compound & symmetry & theory & result & measured \\
\hline
franklinite (ZnFe2O4) & - & HSE & calculated smallest direct band-gap energy Eg,dir 2.93 eV; calculated density 5.32 g/cm³; energy above the convex hull of competing phases -4 meV atom⁻¹ & smallest direct gap = 2.3 eV (spinel, optical), density = 5.29 g/cm³ (spinel) \\
orthorhombic YMnFeO5 & Pbam, no. 55 & r²SCAN+U & shear modulus of elasticity 87 GPa; Young's modulus of elasticity 226 GPa & - \\
cubic MgSc2O4 & Fd-3m, no. 227 & r²SCAN & mean sound velocity (Debye average) 5.30 km/s; highest acoustic velocity v_max over all propagation directions 9.02 km/s; speed of the slowest acoustic mode in its slowest direction 4.12 km/s; longitudinal acoustic impedance of the polycrystalline aggregate 30.6 MRayl; minimum lattice thermal conductivity at 300 K (Cahill model) 1.42 W/m-K & - \\
calcite-type FeBO3 & - & r²SCAN+U & formation energy -2.19 eV/atom & - \\
rhombohedral La4Ni3Sn4 & R3, no. 146 & PBEsol+DMFT at 600 K with a fixed double counting & proportion of states on the magnetic ions at the poorer edge of the DMFT band gap, defined as 0 if the gap is absent or set by a broad band 0.00 % & - \\
monoclinic Ag2SiS3 & P2_1/c, no. 14 & the RPA on a reaction (on r²SCAN's orbitals) & RPA reaction energy for release of solid S 0.41 eV per S atom & - \\
MgBe2Se3 & Fdd2 & r²SCAN & formation energy -1.06 eV/atom & - \\
monoclinic CrMnSi2 & P2_1, no. 4 & r²SCAN & bulk modulus K 198 GPa & - \\